DFT results

r²SCAN predicts that TiMoC (I41md) has a ΔE_f of -0.47 eV/atom.
r²SCAN predicts that SrPd₂Al (No. 166) has a ΔE_f of -0.78 eV/atom.
r²SCAN gives Ag₃Al (No. 12) a ΔE_f of -0.03 eV/atom.
r²SCAN+D3(BJ) gives AcCuTeO6 (P312) (remark: doubtful: it includes the strain energy of another functional's geometry) a ΔE_f of -1.86 eV/atom.
WC gives SrRhBi (No. 11) (remark: doubtful: it includes the strain energy of another functional's geometry) a ΔE_f of -0.50 eV/atom.
HSE06 gives Hf₃SiO₈ (No. 71) (remark: doubtful: it includes the strain energy of another functional's geometry) a ΔE_f of -3.38 eV/atom.
r²SCAN+D3(BJ) gives TiS₅ (No. 63) a ΔE_f of -0.76 eV/atom.
rev-vdW-DF2 predicts that Sn₂SbAsSTe₄ (No. 12) has a ΔE_f of -0.22 eV/atom.
r²SCAN gives K2I3Br (C2/m) a ΔE_f of -1.25 eV/atom.
PET-OMat-S (machine-learned potential) predicts that Li₂S (No. 194) has a ΔE_f of -1.19 eV/atom. In the lab, Li2S (Fm-3m) shows a formation enthalpy of -106.9 kcal/mol (298 K).
r²SCAN+SOC gives Ta4NbW5 (P4/mmm) (remark: doubtful: it includes the strain energy of another functional's geometry) a ΔE_f of -0.08 eV/atom.
r²SCAN gives Sc₆Te₃SeS₂ (No. 12) a ΔE_f of -1.68 eV/atom.